Simulation summary

| Compound | Case | Method | Remark | Segregation energy from the film's middle (negative if favorable) [eV per Gd] |
|---|---|---|---|---|
| a free-standing (010) film of 6 cation layers cut from polar orthorhombic (Pca21) Hf0.5Zr0.5O2 | polar axis c, Hf and Zr in alternate planes, 2×1 cell, bare, doped with 2 Gd for Hf and 1 O vacancy per 53 Å² cell, dopants in the outermost cation layer | PBEsol on r2SCAN+rVV10 geometries | the same calculation in r2SCAN+rVV10 missed its lab check; the doped film is only metastable with the dopants in the middle; includes a rearrangement of a face with the dopants in the middle | 0.068 |